First-principles data

Task: estimate the HSE06 result for the oxygen-vacancy–fluorine complex near the interface of o-Hf₀.₅Zr₀.₅O₂(100) grown on a-SiO₂ (a-SiO₂ side of interface 1, d = 5.7 Å) (remark: one site in one model; shallow levels aren't counted).
Answer: stable charge with the Fermi level at the VBM of orthorhombic Hf0.5Zr0.5O2 1 e and stable charge with the Fermi level at the CBM of orthorhombic Hf0.5Zr0.5O2 -1 e